[r2SCAN] oxygen vacancy occupied by one hydrogen atom in amorphous InGaZnO4 (quench rate 270 K/ps), Fermi level at the conduction-band minimum, relative to ½O2 and ½H2 (remark: a learned potential made the glass; not checked against measurements; some of its traps are shallow in r2SCAN, and may ionise in a larger cell): SD of E_form over sites (charge state -1) = 0.62 eV